Simulation summary

HSE06 predicts that NiRuTi$_{2}$Ge$_{2}$ [Pmn2$_{1}$, orthorhombic] has a calculated E$_{g}$ of 0.0 eV.
HSE06 gives Lu$_{3}$Y$_{2}$LaN$_{6}$ [C2/m, monoclinic] (remark: doubtful: it includes the strain energy of another functional's geometry) an enthalpy of formation of -1.8 eV/atom.
LDA gives a neutral molybdenum vacancy (next to 2 S and 4 Se) in VMo$_{3}$S$_{6}$Se$_{2}$ [Cm, monoclinic] (24-atom cell, chemical potentials of the pure elements) (remark: doubtful: it includes the strain energy of another functional's geometry) a ΔE$_{f}$ of 5.5 eV.
TPSS gives Ta$_{2}$PbCdO$_{7}$ [Imma, orthorhombic] (remark: doubtful: it includes the strain energy of another functional's geometry) an enthalpy of formation of -2.3 eV/atom.
r2SCAN+D3(BJ) predicts that a neutral selenium antisite on the tungsten site (site 2 of 3) in W$_{3}$TaS$_{5}$Se$_{3}$ [Cm, monoclinic] (24-atom host supercell) has a N(E) within ~0.4 eV of E$_{F}$ of 0.161 states/eV per atom.
r2SCAN predicts that Zn$_{2}$HgMgSe$_{4}$ [Cm, monoclinic] has a V/N of 25 A^3/atom.
HSE06 predicts that a neutral selenium vacancy (5-fold site) in Hf$_{3}$BSe$_{3}$ [P2$_{1}$/m, monoclinic] (28-atom cell, chemical potentials of the pure elements) (remark: doubtful: it includes the strain energy of another functional's geometry) has a ΔE$_{f}$ of 4.0 eV.
HSE06 gives a neutral cadmium antisite on the tellurium site (site 1 of 2) in ordered CdS$_{0.6}$Te$_{0.4}$ [Cm, monoclinic] (30-atom host supercell) a calculated maximum gap around the Fermi energy of 0.993 eV and a calculated energy of the lowest unoccupied state relative to the highest occupied state of 0.993 eV. Experiment gives CdS0.6Te0.4 (alloy) an optical gap of 1.54 eV (film, direct allowed transition, Tauc plot).
HSE03 gives the (100) face of CoLaGe$_{3}$ [I4mm, tetragonal] (t$_{film}$ = 4.3 Å) a N(E) within ~0.2 eV of E$_{F}$ of 0.696 states/eV per atom.
r2SCAN+D3(BJ) predicts that MnHgF$_{6}$ [C2/m, monoclinic] has a net magnetic moment μ of 0.4 Bohr magnetons per atom.
SCAN+rVV10 predicts that a (100) surface slab of Al$_{2}$GaV$_{5}$ (t$_{film}$ ≈ 9 Å, surface ∥ parent {110}_tet) has a N(E) within ~0.2 eV of E$_{F}$ of 0.796 states/eV per atom.
HSE06 predicts that IrF4 [Fdd2] has a calculated E$_{g}$ of 1.8 eV.
HSE06 predicts that a two-dimensional crystal of SnInTe has an ionization potential (IP) of 5.1 eV.
PBEsol gives the (11-20) face of TlLaSeTe [R3m, rhombohedral] (t$_{film}$ = 6.7 Å) an EA of 3.3 eV.
r2SCAN gives a lithium-on-zinc substitution in ZnRhHfSc [P4mm, tetragonal] (substitution level 1/8) a length of lattice vector a of 3.262 Å, a unit cell dimension c of 6.615 Å, an average nearest-neighbor distance at the 8-coordinate dopant site of 2.873 Å and a change in average atomic volume of 0.271 %.
SOGGA predicts that GeO$_{2}$ [C2/m, monoclinic] (remark: doubtful: it includes the strain energy of another functional's geometry) has an enthalpy of formation of -1.7 eV/atom. Experimentally, GeO2 (quartz form, P3121) has a formation enthalpy of -540.1 kJ/mol (298 K).
PBEsol predicts that AlIn$_{2}$Sb$_{3}$ [Cmc2$_{1}$, orthorhombic] has a length of lattice vector a of 5.889 Å, a b of 6.157 Å, a unit cell dimension c of 16.94 Å, a mass density of 6.726 g/cm3, a nearest-neighbor distance averaged over all atoms of 2.918 Å and a minimum interatomic distance of 2.845 Å.
PBEsol gives an antimony-on-silicon substitution in Sr$_{3}$SiO$_{5}$ [P4/ncc, tetragonal] (substitution level 1/4) a net spin magnetic moment per cell of 1 μB and a maximum site-projected spin moment of 0.230 μB.
PBEsol gives a neutral Pd-on-Pt antisite in PtPdCu6 [P4/mmm] (32-atom cell, from the pure elements) a ΔE$_{f}$ of 0.1 eV.
r2SCAN gives Zn substituting for Mo in alpha-MoB2 [P6/mmm] (1 in 8) an energy of substitution of 1.6 eV.
HSE06+D3 gives a two-dimensional crystal of ZnTeMoO$_{6}$ [P2$_{1}$2$_{1}$2, orthorhombic] (number of layers: 1) an ionization potential (IP) of 8.7 eV.
LDA gives Se substituting for S (site 2 of 3) in Sc5GeS5 [C2/m] (1 in 20) (remark: doubtful: it includes the strain energy of another functional's geometry) an energy of substitution of 0.8 eV.
r2SCAN predicts that a neutral silicon vacancy (10-fold site) in Ni$_{2}$TaTiSi$_{2}$ [Amm2, orthorhombic] (24-atom host supercell) has an average outward relaxation of the first-neighbor shell around the defect of -0.051 Å and a largest displacement magnitude among host-lattice atoms of 0.338 Å.
optB88-vdW gives the (110) face of NbO [Pm-3m, cubic] (t$_{film}$ = 6.9 Å) (remark: doubtful: it includes the strain energy of another functional's geometry) a surface formation energy of 2.8 J m⁻².